With r²SCAN (on a learned potential's structures, which DFT didn't relax again where its forces were small, with any size correction from that potential's own relaxations), we obtain for hexagonal LiCdBO$_{3}$ (ion: Li, by: vacancy, directions: 1) an E$_{m}$(V_Li) of 0.59 eV.

With r²SCAN (on a learned potential's structures, which DFT didn't relax again where its forces were small, with any size correction from that potential's own relaxations), we obtain for LiBO$_{2}$ (I-42d, No. 122) (ion: Li, by: vacancy, directions: 1) an E$_{m}$(V_Li) of 0.27 eV.

Calculations on LiAlO2 (I41/amd) (ion: Li, by: vacancy, directions: 1) with r²SCAN (on a learned potential's structures, which DFT didn't relax again where its forces were small, with any size correction from that potential's own relaxations) yield an E$_{m}$(V_Li) of 1.07 eV.